Simulation summary

cubic PbTiO3(100) grown on AlInP2(001) [zincblende (100)] was studied in r²SCAN+rVV10 with HSE06 band edges, where its barrier height for holes going from PbTiO3 to AlInP2 equals -1.81 eV and its barrier height for electrons going from AlInP2 to PbTiO3 equals -1.30 eV.